DFT results

1. Ni2Co2RuSi10 in R3m: MACE-MPA-0 (machine-learned potential) (remark: without LO-TO splitting) highest-frequency Γ mode without LO–TO splitting 355 cm-1
2. ZnAg2SiO4 in I-4: SevenNet-0 (machine-learned potential) (remark: without LO-TO splitting) highest-frequency Γ mode without LO–TO splitting 819 cm-1
3. H3PO4 in Cm: DFT-LDA (remark: doubtful) hole effective mass m_h* harmonically averaged over directions 2.093 m₀
4. Zr6ZnBi2 in P-62m: GGA-PBEsol V/N 22 Å³/atom
5. Hf4C3S in Cmmm: r²SCAN heat of formation -1.2 eV/atom
6. W2PbSrSe8 in I-4: HSE V/N 30 Å³/atom
7. SnU in R-3m: GGA-PBEsol (remark: without LO-TO splitting) highest-frequency Γ mode without LO–TO splitting 152 cm-1
8. Ga5Co2Sr in Immm: HSE theoretical band gap 0.0 eV
9. TiMoVO6 in P-31c: r²SCAN heat of formation -2.7 eV/atom
10. Zr3SnSr2O9 in P4/mmm: MACE-MPA-0 (machine-learned potential) min. optical phonon freq. at Γ (imag. as negative) -156.0 cm-1
11. Tl3AgH4 in Imm2: r²SCAN heat of formation 0.3 eV/atom
12. BeS in P-3m1: DFT-LDA theoretical band gap 3.3 eV [lab value: BeS (F-43m): band gap = 5.5 eV]
13. Al5CuFeLa in Imm2, +4.5% shear, axes [001] and [010]: r²SCAN mean NN distance 2.483 Å, minimum first-shell distance around La 3.225 Å, distance from lanthanum to the furthest atom in its first coordination sphere 3.656 Å
14. NbRbCs2OF5 in I4mm: PBEsol+DMFT largest paramagnetic-state d-shell local moment at long times 0.979 μB, largest instantaneous d-shell magnetic moment 1.468 μB
15. SiH4 in I-43m: HSE06+D3 (remark: doubtful: two programs disagree under rVV10) V/N 14 Å³/atom
16. BiPt6Sc in P4/mmm: HSE theoretical band gap 0.0 eV
17. SnCu4Sr in F-43m: r²SCAN (remark: without LO-TO splitting) highest-frequency Γ mode without LO–TO splitting 209 cm-1
18. Ni2CrS4 in P-1, fixed CrV2S4 cell: r²SCAN density of states within about 0.4 eV of the Fermi energy 0.516 states/eV per atom, spin polarization around the Fermi energy 22.09 %, maximum local spin moment 2.652 μB
19. Cu3IrCd8 in Pm-3m: HISS theoretical band gap 0.0 eV
20. Ag2SrBaO8 in P1: LAK theoretical band gap 1.0 eV
21. CoCeSb2 in P4/nmm, (110)-plane biaxial strain: +1.6%: GGA-PBEsol magnetization M 0.2 μB/atom
22. W2Ta12TiZr in Fm-3, +1% uniaxial deformation along [110]: EAM (force field) strain energy E_s 0.710 meV/atom, uniaxial tensile stress (negative in compression) 1.207 GPa
23. CoAlRu in Pmm2: GGA-PBEsol (remark: not the ground state) theoretical band gap 0.0 eV
24. C52H62Si2 in P-1, at a pressure of 1.5 GPa: HSE06+D3(BJ) theoretical band gap 0.8 eV
25. InTi4O3 in P63/mmc: MACE-MPA-0 (machine-learned potential) heat of formation -1.9 eV/atom
26. Ni4Ir in Immm: r²SCAN ρ_calc 12.37 g/cm3, mean NN distance 2.451 Å, lattice constant a 2.554 Å, unit cell dimension b 3.563 Å, c 12.60 Å, average nearest-neighbor distance at the 12-coordinate Ir site 2.557 Å
27. MgBeSnPbP4 in Aem2: GW (G0W0 from HSE06) theoretical band gap 1.0 eV
28. Ta2N in P-31m, +1.2% uniaxial deformation along [1-100]: optPBE-vdW theoretical band gap 0.0 eV [lab value: unstrained Ta2N (phase not stated): band gap = 0 eV (metallic, no gap)]
29. TiZrMg2O6 in R3: HSE theoretical band gap 5.3 eV
30. Bi2VAsO8 in I-4: r²SCAN0 theoretical lowest direct bandgap 4.625 eV, median photon energy of the optical transitions 8.729 eV
31. InSb in Cmcm, +4.5% shear, axes [010] and [100]: r²SCAN density of states within about 0.4 eV of the Fermi energy 0.389 states/eV per atom, shearing stress 1.116 GPa
32. ZnMg2O3 in I4/mmm, (100)-plane biaxial strain: +1%: HSE06@PBE theoretical band gap 4.2 eV